Simulation summary

Cs3RbBr4 (Cmmm) was studied in PET-OMAD-S+D3(BJ) (machine-learned potential), where its bulk modulus K equals 15 GPa.
Sc2GeO (P63/mmc) was studied in DFT-PBEsol, where its bulk modulus K equals 128 GPa.
Nb2W4Mo3 (#164) was studied in DFT-PBEsol, where its bulk modulus K equals 275 GPa.
Ta2WCN2 (#38) was studied in DFT-PBEsol, where its bulk modulus K equals 376 GPa.
MgGeN2 (R3m) was studied in AM05, where its bulk modulus K equals 126 GPa.
half-Heusler VCoSn (#216) was studied in DFT-PBEsol, where its bulk modulus K equals 166 GPa.
V3Te (Pm-3n) was studied in DFT-PBEsol, where its bulk modulus K equals 195 GPa.
Within PET-OMAD-S (machine-learned potential), TaNb2N3 (#155) is found to have a bulk modulus K of 302 GPa.
Within DFT-PBEsol, ordered CoIrSb2Te0.5Se1.5 (#1) is found to have a bulk modulus K of 131 GPa.
Zr2In (P63/mmc) was studied in PET-OMAD-S (machine-learned potential), where its bulk modulus K equals 101 GPa.
Within DFT-PBEsol, MoFe2Rh (#139) is found to have a bulk modulus K of 142 GPa.
Within PET-OMAD-S (machine-learned potential), CdHg2Zn2Se5 (I-4m2) is found to have a bulk modulus K of 55 GPa.
Sn2HfS2Se4 (#156) was studied in rVV10, where its bulk modulus K equals 35 GPa.
ScAlSi (P-62m) was studied in PET-OMAD-S (machine-learned potential), where its bulk modulus K equals 95 GPa.
Within DFT-PBEsol, MnCuAl (#129) is found to have a bulk modulus K of 178 GPa.
MgY3N (Pm-3m) was studied in optB86b-vdW, where its bulk modulus K equals 76 GPa.
ordered Ta0.5Nb0.5Mo (#216) was studied in SevenNet-l3i5 (machine-learned potential), where its bulk modulus K equals 228 GPa.
In6AsP3Sb2 (#1) was studied in PET-MAD-S 1.6+D3(BJ) (machine-learned potential), where its bulk modulus K equals 57 GPa.
Within PET-MAD-S 1.6+D3(BJ) (machine-learned potential), Cs2NaScH6 (#225) is found to have a bulk modulus K of 21 GPa.
W4Si3C (#42) was studied in DFT-PBEsol, where its bulk modulus K equals 247 GPa.
Within DFT-PBEsol, ordered GaP0.4As0.4Sb0.2 (#44) is found to have a bulk modulus K of 71 GPa.
Within DFT-HSE06, Ge3C (P63mc) is found to have a bulk modulus K of 102 GPa.
Rh4CuAl5 (#187) was studied in DFT-PBEsol, where its bulk modulus K equals 168 GPa.
Within rev-vdW-DF2, ordered AlP0.2As0.8 (#119) is found to have a bulk modulus K of 71 GPa.